Calculated properties

With GGA-PBEsol, we obtain for mercuric cyanamide (HgCN2) (C2/m, #12) a compression modulus of 89 GPa.
Calculations on SrAu6Ge (R-3m) with GGA-PBEsol yield a compression modulus of 99 GPa.
With rVV10, we obtain for Ti3Se2 (I4/mmm) a compression modulus of 58 GPa.
Calculations on ZrHg (P4/mmm, #123) with MACE-MPA-0 (machine-learned potential) yield a compression modulus of 98 GPa.